At the r2SCAN on r2SCAN+rVV10 geometries level, a freestanding (110)-oriented rutile TiO2 (P42/mnm) film 4 cation layers thick (in-plane lattice relaxed, with areas as cut, bare) (remark: not checked against measurements; these methods wrongly put other TiO2 phases below rutile) shows a ΔE vs. bulk rutile (P42/mnm) of 176.5 meV per cation.